First-principles data

ZrO2 (100) (Pca2_1)/W (100) (Im-3m) interface by r²SCAN+rVV10 (remark: an idealized interface; this method failed its lab check) → inverse interface capacitance with relaxed ions -0.3 m²/F, added equivalent oxide thickness with relaxed ions -0.1 Å